Calculated properties

r2SCAN shifted to the HSE06 gap predicts that Cs2F6MgSr (space group P4/mmm, tetragonal) has an onset of direct absorption at 1 per μm of 8.68 eV, a computed onset above band gap of 0.08 eV, an onset of direct absorption at 10 per μm of 9.40 eV, a direct absorption at 589 nm of 0.00 per μm and an efficiency of an ideal solar cell 0.5 μm thick by direct absorption of 0.0 %.